| compound | symmetry | functional | result |
|---|---|---|---|
| Rb3KCr2Cl9 | P-3m1, #164 | r2SCAN+U+rVV10 | electron density of states mass 1.7 m_e; effective density of conduction states at 300 K 5.8e+19 per cm³; distance to the next conduction band of its spin 0.05 eV; distance to the conduction bottom of the other spin 2.13 eV; hole mass 1.9 m_e; hole density of states mass 1.5 m_e |
| MgPtIrO6 | P-31c, #163 | r²SCAN | electron density of states mass 10 m_e; effective density of conduction states at 300 K 8.1e+20 per cm³; distance to the next conduction band of its spin 0.00 eV; hole mass 4.0 m_e; hole density of states mass 6.1 m_e; effective density of valence states at 300 K 3.8e+20 per cm³ |
| C8H12CoN2O4S | Pmc2_1, #26 | r2SCAN+rVV10 | electron density of states mass 9.2 m_e; effective density of conduction states at 300 K 7e+20 per cm³; distance to the next conduction band of its spin 0.00 eV; distance to the conduction bottom of the other spin 1.51 eV; hole mass 8.9 m_e; hole density of states mass 5.1 m_e |
| Cs2Ti2S9 | R3, #146 | r2SCAN+rVV10 | electron density of states mass 4.0 m_e; effective density of conduction states at 300 K 2e+20 per cm³; distance to the next conduction band 0.09 eV; hole mass 1.7 m_e; hole density of states mass 8.2 m_e; effective density of valence states at 300 K 5.9e+20 per cm³ |
| CaLaTi2O6 | Pc | r2SCAN+U | electron density of states mass 0.73 m_e; effective density of conduction states at 300 K 1.6e+19 per cm³; distance to the next conduction band of its spin 0.12 eV; distance to the conduction bottom of the other spin 0.30 eV; hole mass 2.7 m_e; hole density of states mass 4.2 m_e |
| SrPdTeO6 | P312, #149 | r²SCAN | electron density of states mass 4.7 m_e; effective density of conduction states at 300 K 2.5e+20 per cm³; distance to the next conduction band 0.39 eV; hole mass 5.0 m_e; hole density of states mass 6.7 m_e; effective density of valence states at 300 K 4.3e+20 per cm³ |
| LiFeMoO4Cl | P2_1/m, #11 | r2SCAN+U | electron density of states mass 7.0 m_e; effective density of conduction states at 300 K 4.6e+20 per cm³; distance to the next conduction band of its spin 0.00 eV; hole mass 9.8 m_e; hole density of states mass 11 m_e; effective density of valence states at 300 K 9.2e+20 per cm³ |
| WMo3Se8 | P-6m2, #187 | r2SCAN+rVV10 | electron density of states mass 2.1 m_e; effective density of conduction states at 300 K 7.6e+19 per cm³; distance to the next conduction band 0.09 eV; hole mass 1.2 m_e; hole density of states mass 1.0 m_e; effective density of valence states at 300 K 2.5e+19 per cm³ |
| Rb3AgPu2O9 | P-3m1, #164 | r²SCAN | electron density of states mass 6.3 m_e; effective density of conduction states at 300 K 4e+20 per cm³; distance to the next conduction band of its spin 0.00 eV; hole mass 4.9 m_e; hole density of states mass 9.6 m_e; effective density of valence states at 300 K 7.5e+20 per cm³ |
| Cs2HfO3 | Cmcm, #63 | r²SCAN | electron density of states mass 1.0 m_e; effective density of conduction states at 300 K 2.7e+19 per cm³; distance to the next conduction band 0.45 eV; hole mass 4.1 m_e; hole density of states mass 7.4 m_e; effective density of valence states at 300 K 5.1e+20 per cm³ |
| Zn3Fe4Mo6O24 | P-1, #2 | r2SCAN+U | electron density of states mass 6.2 m_e; effective density of conduction states at 300 K 3.9e+20 per cm³; distance to the next conduction band of its spin 0.00 eV; distance to the conduction bottom of the other spin 0.03 eV; hole mass 4.9 m_e; hole density of states mass 3.2 m_e |
| W3MoS8 | P-6m2, #187 | r2SCAN+rVV10 | electron density of states mass 1.4 m_e; effective density of conduction states at 300 K 4.1e+19 per cm³; distance to the next conduction band 0.36 eV; hole mass 0.82 m_e; hole density of states mass 0.73 m_e; effective density of valence states at 300 K 1.6e+19 per cm³ |